LDA gives AuIn3Sb2Te2 (P-4m2, #115) (remark: doubtful: it includes the strain energy of another functional's geometry) an E_f of -0.10 eV/atom.

SevenNet-l3i5 (machine-learned potential) gives GaAlAs2 (Pmc21, #26) an E_f of -0.42 eV/atom.

PBEsol+D3(BJ)-ATM gives UPd2Al3 (P6/mmm) (remark: not the ground state) an E_f of -0.47 eV/atom.

r2SCAN gives Ca3ScNP2 (Immm, #71) an E_f of -1.46 eV/atom.